Computed values

| crystal | symmetry | case | method | remark | result |
|---|---|---|---|---|---|
| NaBeSb | P-6m2 | - | HSE06 | - | frequency of the lowest Γ-point optical mode (negative values denote imaginary frequencies) 100.4 1/cm |
| CuBOSe | Cc | 1.5 GPa | PBEsol | - | lattice constant a 6.688 Å; unit-cell edge length c 4.289 Å; volumetric mass density 5.649 g/cc; mean distance to the closest neighbouring atom 1.810 Å; minimum first-shell distance around B 1.402 Å; maximum first-shell B–neighbour separation r_max 1.405 Å |
| HfGa2 | Cmcm | - | HSE06 | without LO-TO splitting | maximum zone-center phonon frequency (no LO-TO splitting) 228 1/cm |
| ordered Mg0.5Cd0.5O | R3m | 8 GPa | PBEsol | - | V/N 13 Å³/atom |